Calculated properties

A Pt interstitial defect in α-Al$_{2}$O$_{3}$ (R-3c) (spin-polarized, total moment 1 μB at charge state +1 and 0 μB at charge state 0) was studied in HSE06 (remark: one vibration describes it poorly; such values missed their lab check), where its Huang–Rhys factor on the q = +1 potential energy surface, starting from the q = 0 structure equals 68, its energy of the effective phonon mode at charge +1, 1D configuration coordinate for the +1/0 transition equals 24 meV, its Huang–Rhys factor on the q = 0 potential energy surface, starting from the q = +1 structure equals 70, its energy of the effective phonon mode at charge 0, 1D configuration coordinate for the +1/0 transition equals 24 meV, its emission linewidth at 0 K for electron capture by the +1 charge state equals 0.50 eV and its 0 K emission peak width (FWHM) for capture of a VBM hole by the 0 charge state equals 0.51 eV.
the protonolysis channel of the gas-phase HfF4 + (CH3)2NNH2 reaction leading to Hf(CH3N(CH3)NH)F3 + HF was studied in ωB97M-V//ωB97X-D3(BJ) (remark: this method missed its lab check on transition metals' reaction enthalpies), where its ΔH of reaction at 298 K equals 49.5 kJ/mol, its free enthalpy of reaction Δ$_{r}$G at 100 °C and 1 bar equals 57.9 kJ/mol, its free enthalpy of reaction Δ$_{r}$G at 200 °C and 1 bar equals 60.3 kJ/mol, its free enthalpy of reaction Δ$_{r}$G at 300 °C and 1 bar equals 62.5 kJ/mol and its free enthalpy of reaction Δ$_{r}$G at 400 °C and 1 bar equals 64.6 kJ/mol.
Ta(NtBu)(NEt2)3 adsorbed on bare GaN(10-10) (undissociated, 0.55 molecules/nm²) was studied in r2SCAN+rVV10 (remark: partly dissociated, with a bond stretched by over 18%), where its surface deformation energy equals 1.00 eV, its adsorbate preparation energy equals 4.21 eV, its interaction energy of adsorbate and substrate frozen in their adsorbed geometries equals -8.88 eV and its dispersion component of the adsorption energy from the nonlocal correlation functional equals -1.45 eV.
The complex formed by a W-on-Hf substitution and a Ba-on-Hf substitution in monoclinic HfO$_{2}$ (charge -2, spin 1, about C1 symmetry, nucleus: Ba with 8 O at 2.35 to 3.34 Å, part of the defect, 3.38 Å from the atom with the most spin) was studied in PBEsol on HSE06 geometries (remark: the isotropic part lacks core polarization), where its isotropic ¹³⁷Ba hyperfine coupling a equals 4.22 MHz and its anisotropic ¹³⁷Ba hyperfine parameter b (A∥ = a + 2b) equals 0.61 MHz.
Within rev-vdW-DF2, the band of the bend of OH bonded to Si (mixed with the Si-O stretch of OH bonded to Si; motion of the slab's own bonds; one mode per cell) at the reacting site before the step O-H* + Hf(NEtMe)4 → O-Hf(NEtMe)3* + HNEtMe on α-cristobalite SiO$_{2}$(101) with a single-silanol density of 4.9 nm⁻² (1.6 nm² surface cell) (remark: not checked against measurements) is found to have an IR intensity per cell with the field normal to the surface of 11 km/mol.
Within rev-vdW-DF2, HfI adsorbed on the Hf/N-terminated HfN(100) surface is found to have a net Bader charge of the adsorbate of -0.08 e, a Δφ on adsorption at 1.03 nm² per adsorbate of 0.47 eV and a highest harmonic wavenumber of the adsorbate of 160 1/cm.
Within ωB97M-V//ωB97X-D3(BJ), the product complex of the gas-phase protolysis Ru(dmpd)2 + CH3OH → Ru(CH3O)(dmpd) + Hdmpd (singlet; Hdmpd: 2,4-dimethyl-1,3-pentadiene, dmpd: 2,4-dimethylpentadienyl) (remark: not checked against measurements) is found to have an enthalpy relative to the separated reactants at 298 K of 45.9 kJ/mol.
Within DD-r2SCAN + one-dimensional multiphonon theory with HSE06 coupling, a Zn-on-Ti substitution in anatase (TiO$_{2}$) (spin-polarized, total moment 1 μB at charge state +1 and 0 μB at charge state 0) (remark: the same atoms are lower as another defect; the host also self-traps holes; from an extrapolated curve; such values missed their lab check badly, and real capture can be far faster) is found to have a direct MPE hole capture cross section at 300 K (initial charge 0) of 1e-14 cm².